rock salt Al0.75Sc0.25N with P on 8.33% of the anion sites, stress-free, one quasi-random Al36Sc12P4N44 cell; GGA-PBEsol (remark: the same calculation in HSE06 missed its lab check); calculated band gap (counting any defect levels) 0.87 eV
O-deficient, Sc-doped monoclinic Hf0.5Zr0.5O2 (P21/c), 12.5% of cation sites holding Sc and 3.12% of O sites empty for charge neutrality, stress-free, one quasi-random Hf14Zr14Sc4O62 cell; DFT-LDA (remark: not checked against measurements); calculated band gap (counting any defect levels) 3.43 eV
polar orthorhombic (Pca21) ZrO2 with Si on 12.5% of the cation sites, with the dopants filling adjacent cation planes in turn, normal to the polar phase's a axis, stress-free, Zr28Si4O64 cell; HSE06 on r2SCAN+rVV10 geometries (remark: not checked against measurements); calculated band gap (counting any defect levels) 5.14 eV
P42/nmc tetragonal Hf0.5Zr0.5O2, Sc on 6.25% of cation sites, compensating O vacancies on 1.56% of O sites, clamped to the polar phase's (001) plane at 0% biaxial strain, in its own lowest orientation, one quasi-random Hf15Zr15Sc2O63 cell; HSE06 on r2SCAN+rVV10 geometries (remark: not checked against measurements); calculated band gap (counting any defect levels) 5.59 eV
Pca2_1 ZrO2:Sn with 6.25% Sn on the cation sublattice and 1.56% uncompensated O vacancies on the O sublattice, stress-free, one quasi-random Zr30Sn2O63 cell; DFT-LDA (remark: not checked against measurements); calculated band gap (counting any defect levels) 2.32 eV
non-polar orthorhombic (Pbcn) HfO2 with Ba on 9.38% of the cation sites and compensating vacancies on 4.69% of the O sites, stress-free, one quasi-random Hf29Ba3O61 cell; HSE06 on r2SCAN+rVV10 geometries (remark: not checked against measurements); calculated band gap (counting any defect levels) 5.45 eV
layered hexagonal (held flat) GaN with Sc on 50% of the cation sites, stress-free, one quasi-random Ga24Sc24N48 cell; DFT-LDA (remark: the same calculation in HSE06 missed its lab check); calculated band gap (counting any defect levels) 1.31 eV
Y-doped wurtzite Al0.75Sc0.25N with Y on 16.7% of cation sites, stress-free, one quasi-random Al28Sc12Y8N48 cell; HSE (remark: this method missed its lab check); calculated band gap (counting any defect levels) 4.21 eV
antipolar orthorhombic (Pbca) ZrO2 with Ge on 6.25% of the cation sites, clamped to the polar phase's (001) plane at -3% biaxial strain, in its own lowest orientation, one quasi-random Zr30Ge2O64 cell; HSE06 on r2SCAN+rVV10 geometries (remark: not checked against measurements); calculated band gap (counting any defect levels) 4.91 eV
bilayer heterojunction with a MoSe2 top layer and a polar CuBiP2Se6 bottom layer, 2×2 on 1×1 cells, the polar layer strained to fit, the polar layer's dipole towards MoSe2, which lies on its side with the Cu; HSE06 on r2SCAN+rVV10 geometries (remark: not checked against measurements); calculated band gap 1.93 eV
tetragonal (P42/nmc) ZrO2 with Ce on 6.25% of the cation sites, clamped to the polar phase's (111) plane at -2% biaxial strain, in its own lowest orientation, one quasi-random Zr30Ce2O64 cell; r2SCAN+rVV10 (remark: not checked against measurements); calculated band gap (counting any defect levels) 2.78 eV
HfO2:(In,Ta) in the polar Pca2₁ phase, on 12.5% and 12.5% of cation sites respectively, stress-free, one quasi-random Hf24In4Ta4O64 cell, uniform polarization reversal with the polar and spacer layers swapping roles; HSE06 on r2SCAN+rVV10 geometries; calculated band gap (at the transition state) 5.62 eV
perovskite SrTiO3 with 1 Al for Ti and 1 Nb for Ti in 4 formula units, lowest arrangement found, stress-free, space group P4/m; HSE06 on r2SCAN+rVV10 geometries (remark: not checked against measurements); calculated band gap 2.96 eV
180° domain wall on (100) in polar orthorhombic (Pca21) Hf0.5Zr0.5O2, with the tetragonal pattern kept and the polar layers in register, cations ordered in planes that alternate along c, at +2% biaxial strain across the polar axis; r2SCAN+rVV10 (remark: not checked against measurements); calculated band gap (of a single domain, on the supercell's k-mesh) 4.49 eV; calculated band gap (with the walls, on the supercell's k-mesh) 4.26 eV; valence band edge relative to a single domain's 0.15 eV; conduction band edge relative to a single domain's -0.08 eV
scandium-doped monoclinic HfO2, S.G. P21/c, 6.25% cation-site doping, O-site vacancies 1.56% compensating and 1.56% uncompensated, stress-free, one quasi-random Hf30Sc2O62 cell; HSE06 on r2SCAN+rVV10 geometries (remark: not checked against measurements); calculated band gap (counting any defect levels) 2.58 eV
Zn and Zr co-doped wurtzite GaN (8.33% and 8.33% of cation sites, respectively), stress-free, one quasi-random Ga40Zn4Zr4N48 cell, lowest unconstrained path found for polarization reversal in 48 formula units; HSE06 on r2SCAN+rVV10 geometries; calculated band gap (at the transition state) 2.77 eV